First-principles data

* GaAs, Ir incorporated on the Ga sublattice, charge +1, spin 1/2, about C3v symmetry, nucleus: Ga with 4 As at 2.45 to 2.46 Å, 7.02 Å from the atom with the most spin, mean of 3 alike: PBEsol on HSE06 geometries (remark: sensitive to the k-mesh; rough, as it's sensitive to the k-mesh; the isotropic part lacks core polarization) isotropic hyperfine parameter a(⁶⁹Ga) 26.3 MHz, ⁶⁹Ga anisotropic hyperfine parameter b (A∥ = a + 2b) 0.98 MHz
* amorphous In-Zn oxide (In:Zn = 5:1), O atom (bonded to 4 In; 3.49 Å from the defect) at an O vacancy (charge 0; the missing O was bonded to 1 In and 2 Zn; nearest metals Zn at 1.6 Å, Zn at 1.6 Å, In at 1.8 Å, In at 3.1 Å and In at 3.6 Å): LAK on r²SCAN geometries (remark: such values missed their lab check; a learned potential made the glass) ¹⁷O quadrupole coupling C_Q (eQV_zz/h) 2.74 MHz
* (110) face of GaP with no preadsorbed species, etch step *GaF2 + F2(g) → *GaF2-F + F (on 1 P), where F is shared with Ga (F2 splitting its F-F bond; once the site has reacted with 2 F2), 1.25 nm² cell: r²SCAN+rVV10 (remark: the molecule first splits at other atoms; the saddle covers only a later part of the step) zero-point correction to the activation barrier (from the start of the path) -0.01 eV, ZPE correction to the transition-state energy relative to the separated reactants 0.04 eV
* cubic OsAl in #221, Co incorporated on the Os sublattice, rich limits set by the pure elements or spontaneous vacancies, ignoring other compounds: optB86b-vdW on r²SCAN geometries (remark: not checked against measurements) Co impurity formation energy in the Os-rich limit, referenced to bulk Co -0.27 eV, Co impurity formation energy in the Al-rich limit, referenced to bulk Co -1.01 eV
* amorphous In-Ga-Zn oxide (In:Ga:Zn = 3:2:1), O atom (bonded to 3 In and 1 Ga; 3.94 Å from the defect) at interstitial H (charge -1; as a hydroxyl; nearest metals Ga at 2.4 Å, In at 2.8 Å, Zn at 2.9 Å, Zn at 3.0 Å and Ga at 3.6 Å): DFT (r2SCAN) (remark: such values missed their lab check; a learned potential made the glass; it may ionize in a larger cell; metals trap two of the electrons, and in HSE06 such forms are almost never as stable as charge +1; includes a lasting rearrangement of the glass) ¹⁷O quadrupole coupling C_Q (eQV_zz/h) -2.17 MHz, electric-field-gradient (EFG) asymmetry η 0.19
* AlN (101̄0) face with all top aluminum sites singly occupied by NH₂ and all top nitrogen sites singly occupied by hydrogen, C atom (in C2H5Zn; bonded to 3 H and C) of the adsorbed product of the step N-H* + ZnEt2 → N-ZnEt* + C2H6, coverage 1.08 per nm²: PBEsol ΔSCF on r²SCAN+rVV10 geometries (remark: its lab check passed, but had no case like this; the product may have lower forms) C 1s core ionization energy (relative to the vacuum level of the surface with no adsorbate, calibrated using one experimental peak) 289.16 eV
* acac adsorbed on Al-terminated RuAl(100) precovered with 7.4 Al per nm², 1.61 nm² cell, acac: acetylacetonate: rev-vdW-DF2 (remark: this method missed its lab check on clean surfaces) formation energy (gas-phase references: CH₄, H₂O, H₂) 2.45 eV
* the first intermediate in the aqueous cleavage of the Si-O bond of SiF3-OAl(OH)2(H2O) (a cluster model of a silicate of Al) by water (helped by H3PO4), 3 further explicit waters, etchant at 1 mol/L, associative path; at this point: adduct: ωB97M-V/SMD//B3LYP-D4 Si-O Wiberg bond order (bond to the leaving group) 0.80, q_IAO(central Si) 1.97 e, net atomic charge of the leaving O from IAO population analysis -1.08 e
* the second transition state in the aqueous cleavage of the Si-O bond of Si(OSiH3)2(OH)-OH (a cluster model of SiO2) by OH⁻, 3 further explicit waters, etchant at 1 mol/L, associative path; at this point: Si-O breaks and H transfer: ωB97M-V/SMD//B3LYP-D4 Si-O Wiberg bond order (bond to the leaving group) 0.19, q_IAO(central Si) 1.89 e, net atomic charge of the leaving O from IAO population analysis -0.90 e
* In-Ga-O in the amorphous phase (In:Ga at. ratio 1:2), O atom (neighbours Ga at 1.88 Å (which has 5 O), Ga at 1.92 Å (5 O), In at 2.06 Å (5 O)), defect-free, quenched sample 8: LAK ΔSCF on r²SCAN geometries (remark: not checked against measurements; a learned potential made the glass) core-electron binding energy shift ΔCEBE of O 1s from the O mean in the defect-free film -0.19 eV
* amorphous Al₂O₃ capped with amorphous ZrO₂, Zr atom (bonded to 6 O at 2.00 to 2.64 Å and 1 Al at 2.89 Å; 1.8 Å from the defect's centre; 0.3 Å into the amorphous ZrO2 from the interface) at an O vacancy (charge 0; 0.5 Å into the amorphous Al2O3 from the interface) in a stack: r²SCAN ΔSCF on HSE06 geometries (remark: atoms' shifts narrowly missed their lab check; one small model of the interface) defect-induced shift in the Zr 3d binding energy of the same atom -0.78 eV
* BeO (wurtzite), stress-free, uniform polarization reversal through the layered hexagonal structure: DFT (PBEsol) (remark: not checked against measurements; the saddle didn't fully converge) energy barrier to polarisation reversal, ΔEb 297.5 meV per formula unit
* amorphous SiO_x network with stoichiometry x = 1.75 (represented by Si₄₀O₇₀), reaction Si-O + HBr → Si-Br + H-O of one molecule with one Si-O bond, at one 1.63 Å bond picked as typical, with the attacked Si bonded to 3 O and 1 Si, and the leaving O to 2 Si at an angle of 147° to the bond: PBE0-D3(BJ) on r²SCAN+rVV10 geometries (remark: the glass is a bond-switching model; the attacked bond doesn't fully break; a higher saddle may lie on the way) calculated band gap Eg at Γ for the transition structure 6.29 eV
* bare Ag(111) surface, ordered monolayer of the phosphonic acid C8H19O3P (R-PO(OH)2 → RPO3* + H2, R = octyl), 3.47 molecules per nm², 1 per cell: optB88-vdW on rev-vdW-DF2 geometries (remark: not checked against measurements; noisy by about 0.05 eV) work function Φ of the uncoated substrate 4.77 eV
* N on Si's site with added H near the interface of SiO2 on Si(001) (model 2), 3.1 Å into the Si from interface 1: DFT (r2SCAN) (remark: one site in one model; this method missed its lab check) bond length Si-H (q = 0) 1.492 Å, harmonic Si-H stretching-mode wavenumber (q = 0) 2171 1/cm, anharmonic Si-H stretch wavenumber, charge state 0 2102 1/cm, harmonic Si-D stretch wavenumber at charge state 0 1562 1/cm, anharmonic Si-D LVM wavenumber, q = 0 1526 1/cm
* a-In–Ga–Zn–O with cation ratio In:Ga:Zn = 1:3:2, O atom (of a hydroxyl; neighbours Zn at 2.01 Å (which has 4 O), In at 2.21 Å (5 O), Zn at 2.23 Å (4 O); H at 0.971 Å; 0.97 Å from the defect) at interstitial H (charge +1; as a hydroxyl; nearest metals Zn at 2.4 Å, In at 2.5 Å, Zn at 2.6 Å, Ga at 2.8 Å and Zn at 3.5 Å): r²SCAN ΔSCF (remark: a learned potential made the glass; without the cell's charged background, about 0.2 eV higher per unit of positive charge) core-electron binding energy shift ΔCEBE of O 1s from the O mean in the defect-free film 1.46 eV
* vitreous Ta₃N₅, reaction Ta-N + NH3 → Ta-NH2 + H-N of one molecule with one Ta-N bond, at one 2.08 Å bond picked as typical, with the attacked Ta bonded to 6 N, and the leaving N to 4 Ta at angles of 99°, 103° and 110° to the bond, in the product: r²SCAN+rVV10 (remark: a learned potential made the glass; other bonds change too; the molecule splits at another bond first; the attacked bond doesn't fully break; the search may have missed a lower form) partial charge of the attacked tantalum from Bader analysis 2.58 e, atoms-in-molecules (AIM) net charge of the leaving nitrogen -1.52 e, partial charge (Bader) on the molecule's N -1.50 e, partial charge (Bader) on the transferred H 0.44 e
* dissociation of adsorbed CH₄ into adsorbed CH₃ and H on AlCl-precovered Al/Co-terminated CoAl(110) (4.4 AlCl/nm²), 0.91 nm² cell: r²SCAN+rVV10//rev-vdW-DF2 (remark: the same calculation in rev-vdW-DF2 missed its lab check on clean surfaces' barriers; the program warned about an electronic state; the slab's lower magnetic state isn't used) activation barrier relative to the adsorbed reactant 0.62 eV
* amorphous La2Si2O7, reaction La-O + NH3 → La-NH2 + H-O of one molecule with one La-O bond, at one 2.16 Å bond picked for a low transition state and for a low product, with the attacked La bonded to 6 O, and the leaving O to 3 La at angles of 127° and 138° to the bond, at the transition state: r²SCAN+rVV10 (remark: a learned potential made the glass; the attacked bond doesn't fully break) internuclear distance r between the attacked lanthanum and the leaving oxygen 2.45 Å, La···N separation of the attacked centre and the guest molecule's N 2.48 Å, separation between the incoming molecule's N and the transferred H 1.62 Å, separation between the departing oxygen and the hydrogen being transferred 1.05 Å
* individual nickel atom on otherwise adsorbate-free silicon (100) with rows of buckled dimers forming a p(2×2) structure: r²SCAN+rVV10 shortest distance to an Si atom at the transition state of the lowest-barrier hop 2.07 Å, adatom z coordinate at the saddle point of the easiest hop, with the clean surface's topmost atom at z = 0 -0.18 Å, adatom local spin magnetic moment, magnitude, by Hirshfeld analysis at the saddle of the minimum-barrier hop 0.00 μ_B
* Mo(CO)₆ adsorbate on F-modified α-cristobalite SiO₂(101) (F: 4.9 nm⁻²), coverage 0.61 per nm², intact: RPA@PBEsol//r²SCAN+rVV10 (remark: not checked against measurements) adsorption energy, negative when adsorption is favourable -0.38 eV
* gas-phase ligand exchange between MoO₂I₂ and Al(C₂H₅)₃ to form MoO₂(C₂H₅)I and Al(C₂H₅)₂I: ωB97M-V//ωB97X-D3(BJ) Eckart transmission coefficient for the highest-energy transition state at 100 °C 1, Eckart transmission coefficient for the highest-energy transition state at 200 °C 1, Eckart transmission coefficient for the highest-energy transition state at 300 °C 1, Eckart transmission coefficient for the highest-energy transition state at 400 °C 1
* NiCl adsorbed on the (110) face of NiAl terminated by both aluminum and nickel and already bearing 22.4 nickel adatoms per square nanometer, 0.94 nm² cell: rev-vdW-DF2 (remark: the surface itself rearranges; the layer rearranges into a higher form than its reference, and a lower one may exist; an adsorbed state may be short-lived) shortest bond between an Ni atom of the adsorbate and an Ni atom of the surface 2.34 Å, nearest-neighbour Cl_ads–Ni_surf distance 2.25 Å, intra-adsorbate Ni–Cl bond length 2.25 Å
* cubic Y₂O₃, Bi incorporated on the Y sublattice, on the Y site with 6 O neighbours at a mean 2.28 Å, net spin 1 μB at charge -1 and 0 μB at charge -2, in a metastable form at charge -2: DFT (r2SCAN) (remark: one charge is never the lowest (negative U)) configuration coordinate displacement ΔQ for the -1/-2 transition 6.53 amu^½ Å, largest atomic displacement between the -1 and -2 charge states 0.42 Å
* one C atom on free-standing monolayer 1H-WSe₂ with two Se vacancies, one in each face and as close as they can be: RPBE-D3(0) on r²SCAN+rVV10 geometries (remark: barely checked against measurements) adsorption energy E_ads at the most favourable site (referenced to the free atom, positive means bound) 7.87 eV
* unfunctionalized RuO₂(110), ordered monolayer of the carboxylic acid C19H38O2 (R-COOH → RCOO* + H*, R = octadecyl, H* on a surface anion): rev-vdW-DF2 (remark: this kind of calculation missed its lab check; r2SCAN+rVV10's magnetism here may be an artefact; at one density or more, not every molecule is bonded to the surface; at one density or more, protons moved, so the layer isn't quite the equation's product; at one density or more, without spin, though the layer may be magnetic) packing density with the lowest energy per molecule among 2.55, 3.4 and 5.1 2.55 molecules/nm²
* bixbyite In₂O₃ in #206, Te incorporated on the O sublattice, net spin 1 μB at charge +1 and 0 μB at charge 0: hybrid DFT (HSE06) (remark: one charge is never the lowest (negative U); the host also self-traps holes; such energies were too low in their lab check) vertical optical emission energy, defect to valence band, charge 0 before capture 1.06 eV
* W(110), with half a layer of O in threefold hollows (2×1), C atom (in C2H5S; bonded to 3 H and C) of reacted EtSH (split into C2H5S (on W) and H (on W)), coverage 0.88 per nm²: RPBE ΔSCF on r²SCAN+rVV10 geometries (remark: not checked against measurements; other products may be lower) core-level C 1s binding-energy shift (relative to C bonded to 3 H and C in gaseous EtSH, after adding the adsorbate-free surface's work function) -1.06 eV
* vacuum-separated ZrO₂ (100) slab containing 6 cation planes and constructed from the non-centrosymmetric orthorhombic structure (space group Pca2_1), polar axis c, 1×2 cell, bare, doped with 2 Nd for Zr and 1 O vacancy per 51 Å² cell, dopants in the outermost cation layer: r²SCAN+rVV10 (remark: not checked against measurements; the doped film is only metastable) effective coordination number averaged over Nd sites 5.1, mean Nd bond distance 2.347 Å, average net Bader charge per Nd atom 2.15 e, shortest interatomic distance d(Nd–Nd) 4.37 Å, minimum distance between Nd and the oxygen vacancy 2.11 Å, mean Δ(bond vector) far from dopants 0.04 Å
* CuZn in Pm-3m, in shear on (110) along [1-11], other stresses relaxed: DFT (r2SCAN) stored elastic energy under 7% shear deformation 2.3 meV per atom
* cubic IrAl in #221, Nb diffusing by the vacancy mechanism, on Ir's site, paired with a vacancy of Ir: DFT (r2SCAN) Bader charge of Nb in the lowest-energy configuration -0.01 e, magnetic moment of Nb in the lowest-energy state 1.45 μ_B, relaxation volume in the lowest-energy state 0.6 Å³, closest Nb-Al contact in the lowest-energy structure 2.65 Å, closest Nb-Ir contact in the lowest-energy structure 2.98 Å
* bare TiN(100), ordered monolayer of the phosphonic acid C6H2F5O3P (R-PO(OH)2 → RPO3H* + ½ H2, R = pentafluorophenyl), 3.74 molecules per nm², 2 per cell: rev-vdW-DF2 (remark: this kind of calculation missed its lab check) monolayer thickness d between the uppermost atoms of the uncoated substrate and of the molecules, neglecting H 7.7 Å